compound, space group, system, theory, remark, result
Ni3Al4 (110), "C2/m, #12", d_slab = 7.2 Å, PBEsol, -, density of states within about 0.2 eV of the Fermi level 0.481 states/eV per atom
RuTi, Pm-3m, "(110) surface, 12.8 Å film", LDA, -, density of states within about 0.2 eV of the Fermi level 0.613 states/eV per atom
gamma-TiCu (100), "P4/nmm, #129", d_slab = 9.4 Å, PBE, -, density of states within about 0.2 eV of the Fermi level 0.868 states/eV per atom
L12 PtNi3, "Pm-3m, #221", -, LDA, -, density of states within about 0.2 eV of the Fermi level 1.755 states/eV per atom; spin polarisation near the Fermi level -64.16 %; largest spin moment on one atom 0.631 μB
TaS2, "R-3m, #166", "freestanding sheet, 3 monolayers", WC, doubtful: the differences between the cells may be largely numerical noise or rounding, density of states within about 0.2 eV of the Fermi level 0.486 states/eV per atom
Li2CdSnGe2 (11-20), "R3m, #160", d_slab = 8.9 Å, PBE, -, density of states within about 0.2 eV of the Fermi level 0.211 states/eV per atom
FePtNi2, "Pmmm, #47", -, PBE, -, density of states within about 0.2 eV of the Fermi level 1.068 states/eV per atom; mean Fermi velocity 2.599 10⁵ m/s; spin polarisation near the Fermi level -60.51 %; shear modulus (Hill average) 75.81 GPa; Young's modulus (Hill average) 202.0 GPa; largest spin moment on one atom 2.906 μB
B2 CoSi (110), -, d_slab = 11.7 Å, PBEsol, -, density of states within about 0.2 eV of the Fermi level 0.640 states/eV per atom; spin polarisation near the Fermi level -15.39 %; largest spin moment on one atom 0.562 μB